Au5Pd3Rh (Imm2) was studied in r2SCAN (remark: doubtful), where its E_mix (ref. RhPd8 and RhAu8, both I4/mmm) equals -56.63 meV atom⁻¹.